Simulation summary

DFT-HSE06 gives a neutral Rh-site vacancy in La₂Rh₃Ge in P6₃/mmc (pure-element reservoirs, 36-atom supercell) (remark: doubtful: it includes the strain energy of another functional's geometry) a formation enthalpy of 2.2 eV. DFT (LDA) gives a neutral Ni-site vacancy in YNiZnSi₂ in I-4m2 (pure-element reservoirs, 25-atom supercell) (remark: doubtful: it includes the strain energy of another functional's geometry) a formation enthalpy of 2.1 eV. DFT-PBEsol predicts that a neutral Mg vacancy in MgRh2ZnGa2 in P-3m1 (36-atom cell, from the pure elements) has a formation enthalpy of 0.2 eV. rVV10 predicts that a neutral O-site vacancy (site 2 of 3) in V₃O₇ (trivanadium heptoxide) in Pmmn (V-rich limit, 40-atom supercell) has a formation enthalpy of -0.6 eV. PET-OMat-S (machine-learned potential) predicts that a neutral Mo-site vacancy in YMo₆Se₈ in R-3 (pure-element reservoirs, 30-atom supercell) has a formation enthalpy of 2.2 eV. DFT-r2SCAN gives a neutral O-site vacancy (next to 1 Ge and 2 Zr) in Zr₂TiGeO₈ in C2/m (pure-element reservoirs, 36-atom supercell) a formation enthalpy of 4.5 eV. DFT-PBEsol gives a neutral Pd-site vacancy (12-fold site) in Pd₅SnSe in P4/mmm (pure-element reservoirs, 28-atom supercell) a formation enthalpy of 1.1 eV. r2SCAN+SOC gives a neutral Pt-on-P antisite in K4PtP2 in R-3m (28-atom cell, from the pure elements) a formation enthalpy of 2.0 eV. DFT-HSE06 predicts that a neutral S vacancy (site 5 of 7) in TiMo3S7Te in P3m1 (36-atom cell, from the pure elements) (remark: doubtful: it includes the strain energy of another functional's geometry) has a formation enthalpy of 3.3 eV. PET-OMAD-S (machine-learned potential) predicts that a neutral Te-on-Cu antisite (site 2 of 3) in Cu₆NbWTe₈ in P-4m2 (pure-element reservoirs, 32-atom supercell) has a formation enthalpy of 1.8 eV. DFT-HSE06 gives a neutral Se-site vacancy (site 3 of 3) in Pb₇Se₅Te₂ in C2/m (pure-element reservoirs, 42-atom supercell) (remark: doubtful: it includes the strain energy of another functional's geometry) a formation enthalpy of 2.4 eV. DFT-PBEsol gives a neutral La-on-Ga antisite (site 2 of 3) in La2Ir3AgGa4 in P-4m2 (30-atom cell, from the pure elements) a formation enthalpy of 0.8 eV. DFT-r2SCAN predicts that a neutral Cd-site vacancy (next to 3 S and 1 Se) in Mg₃Cd₃S₅Se in Pm (pure-element reservoirs, 24-atom supercell) has a formation enthalpy of 4.4 eV. DFT-r2SCAN predicts that a neutral N vacancy (2-fold site) in In4Al2N3P3 in Cm (36-atom cell, from the pure elements) has a formation enthalpy of 2.5 eV. r2SCAN+SOC gives a neutral Rh-on-In antisite in Rh₂PtIn in P4/mmm (pure-element reservoirs, 32-atom supercell) a formation enthalpy of 1.0 eV. PET-OMat-S (machine-learned potential) predicts that a neutral Se-site vacancy (site 2 of 5) in a sheet of NbMo₄SSe₉ (pure-element reservoirs, 30-atom supercell) has a formation enthalpy of 2.8 eV.